When the reaction CH₃OH* + F* → CH₃O* + HF* on the Mo(111) surface is calculated with RPBE//rev-vdW-DF2 (remark: a lower minimum lies just before the saddle), the activation barrier with respect to the separately adsorbed reactants is 0.69 eV.
When polar orthorhombic (Pca21) ZrO2 with Y on 6.25% of the cation sites and Ta on 6.25% of the cation sites ((001) film at -2% biaxial strain, one quasi-random Zr28Y2Ta2O64 cell, uniform polarization reversal with the polar and spacer layers swapping roles) is calculated with r²SCAN+rVV10, the transition-state volume per cation is 33.14 Å³ and the calculated band gap (at the transition state) is 4.23 eV.
We ran DD-PBE0 on HSE06 geometries on F on O's site next to a vacancy of Si in Si2N2O [Cmc21] (charge -2, spin 1/2, about C1 symmetry, nucleus: Si with 1 O at 1.63 Å and 3 N at 1.68 to 1.76 Å, 1.68 Å from the atom with the most spin, mean of 2 alike) and found that its Voronoi spin population of the atom is 0.007 electrons.
We ran transition-state theory on optB88-vdW//r²SCAN+rVV10 on the reaction O-H* + Hf(OtBu)4 → O-Hf(OtBu)3* + tBuOH (Hf(OtBu)4 = tetrakis(tert-butoxo)hafnium) on amorphous Al₂O₃ film surface with an areal OH density of 7.2/nm² (2.22 nm² supercell, gas pressure 10 Pa) (remark: r2SCAN+rVV10 missed its lab check on sticking probabilities; an approximate top, which may be no true saddle; includes a surface proton's move; one patch of a glass that a learned potential made; other bonds change too; the slab has a lower form) and found that its log10 of the net rate per site in s⁻¹ at 150 °C, ignoring competing reactions is 4.1, its log10 of the net rate per site in s⁻¹ at 250 °C, ignoring competing reactions is 4.0, its log10 of the net rate per site in s⁻¹ at 350 °C, ignoring competing reactions is 4.0 and its log10 of the net rate per site in s⁻¹ at 450 °C, ignoring competing reactions is 3.9.